Calculations on Ni4PtPdMn2 in Pmm2 with GGA-PBEsol yield a magnetic moment of 1.1 μB/atom.
Calculations on NiCu in C2/m (+2.4% shear strain between [001] and [010]) with GGA-PBE yield a magnetic moment of 0.1 μB/atom.
With GGA-PBEsol, we obtain for chromium sesquioxide in R-3c (biaxially strained by +1% in the (11-20) plane) a magnetic moment of 0.0 μB/atom.
With r²SCAN, we obtain for Fe2CrLi3O6 in C2/m a magnetic moment of 0.0 μB/atom.
Calculations on Ni3Pd2CoFe2 in Pmm2 with DFT-LDA yield a magnetic moment of 1.3 μB/atom.
With r2SCAN+D3(BJ), we obtain for Ti2VHfO8 in Pmm2 a magnetic moment of 0.1 μB/atom.
Calculations on VNbO4 in Pmma with GGA-PBE yield a magnetic moment of 0.3 μB/atom.
With r²SCAN, we obtain for ZnMnTe2 in R3m (remark: not the ground state) a magnetic moment of 1.2 μB/atom.